First-principles data

When Zr-site Er in zirconium dioxide in P4<sub>2</sub>/nmc is calculated with DD-RSH-CAM (remark: this charge state isn't settled), the d<sub>NN</sub>(Er–O) at q = +1 is 2.16 Å, the magnitude of the Er displacement from its lattice site for defect charge +1 is 0.09 Å, the d<sub>NN</sub>(Er–O) at q = -1 is 2.22 Å and the magnitude of the Er displacement from its lattice site for defect charge -1 is 0.00 Å.
We ran HSE06 on Zn-site Er in indium gallium zinc oxide in R3m and found that its d<sub>NN</sub>(Er–O) at q = +1 is 2.12 Å and its magnitude of the Er displacement from its lattice site for defect charge +1 is 0.02 Å.